Calculated properties

[r2SCAN] Fe3Co4 (I4mm) (remark: doubtful: it includes the strain energy of another functional's geometry): formation energy per atom = -0.13 eV per atom
[LDA] ScAlO3 (R3c) (remark: doubtful: it includes the strain energy of another functional's geometry): formation energy per atom = -3.66 eV per atom
[SevenNet-l3i5 (machine-learned potential)] NaLiCu2O4 (P-1): formation energy per atom = -1.03 eV per atom
[AM05] AgSbO3 (R-3c): formation energy per atom = -0.76 eV per atom
[SevenNet-l3i5 (machine-learned potential)] TiO2(B) (C2/m): formation energy per atom = -3.06 eV per atom; vs expt.: TiO2 (phase not stated): formation enthalpy -939.7 kJ/mol (298.15 K)
[PET-OMAD-S (machine-learned potential)] B4AlSbAs4 (Cm): formation energy per atom = 0.08 eV per atom
[PET-OMat-S (machine-learned potential)] TaNbCN (Pmm2): formation energy per atom = -0.80 eV per atom
[PBE+D3(BJ)] HfZrS4 (P2/m), sheet, 1 layer: formation energy per atom = -1.58 eV per atom
[PBE] TiSiC2 (P63mc): formation energy per atom = -0.12 eV per atom
[PBEsol+D3(BJ)] BiSbSeTe2 (P21/m) (remark: doubtful: it includes the strain energy of another functional's geometry): formation energy per atom = -0.22 eV per atom
[revPBE] InPN2O (Cm): formation energy per atom = -0.40 eV per atom
[PET-OMat-S (machine-learned potential)] CoAl2 (P-3m1): formation energy per atom = -0.22 eV per atom
[PBE] Sn2TiSiO8 (Immm): formation energy per atom = -2.14 eV per atom
[PBE] TiMoCu2 (Pmn21): formation energy per atom = 0.15 eV per atom
[SevenNet-l3i5 (machine-learned potential)] In3AsSb2 (P3m1): formation energy per atom = -0.14 eV per atom
[PBEsol] PbAs2O6 (P-31m) (remark: doubtful: it includes the strain energy of another functional's geometry): formation energy per atom = -1.34 eV per atom
[PBE+D3(BJ)] WMoTe4 (Pm): formation energy per atom = -0.16 eV per atom
[PBEsol] ZrSnS2TeSe, sheet: formation energy per atom = -0.77 eV per atom
[PBE] InAlS3 (R32): formation energy per atom = -0.74 eV per atom
[SevenNet-l3i5+D3(BJ) (machine-learned potential)] In6Se5S (Cm): formation energy per atom = -0.51 eV per atom
[r2SCAN] GaAlSb2 (Pmc21): formation energy per atom = -0.23 eV per atom
[PET-OMat-S (machine-learned potential)] ordered Hf0.75Zr0.25Ge0.5Si1.5 (C2): formation energy per atom = -0.48 eV per atom
[PET-OMat-S (machine-learned potential)] ordered Zr0.5Ti0.5Te2 (P2/m) (remark: doubtful: it includes the strain energy of another functional's geometry): formation energy per atom = -0.76 eV per atom
[optB86b-vdW] HfMo (Cmmm) (remark: doubtful: it includes the strain energy of another functional's geometry): formation energy per atom = 0.07 eV per atom
[TPSS] GaAlO3 (Cm) (remark: doubtful: it includes the strain energy of another functional's geometry): formation energy per atom = -2.51 eV per atom
[RPBE] PtPdSi2 (Pm): formation energy per atom = -0.54 eV per atom
[PBE] Mg6SiSn2 (Immm) (remark: doubtful: it includes the strain energy of another functional's geometry): formation energy per atom = -0.17 eV per atom
[r2SCAN+D3(BJ)] W3VS8 (Pmm2): formation energy per atom = -1.00 eV per atom
[PBEsol] MoAsP (Cm): formation energy per atom = -0.44 eV per atom
[r2SCAN] KTiZr2O6 (Amm2) (remark: doubtful: it includes the strain energy of another functional's geometry): formation energy per atom = -3.02 eV per atom
[SevenNet-0 (machine-learned potential)] CaB2C2 (I4/mcm): formation energy per atom = -0.43 eV per atom
[PBE] Cu2AgTaS2Te2 (P2): formation energy per atom = -0.44 eV per atom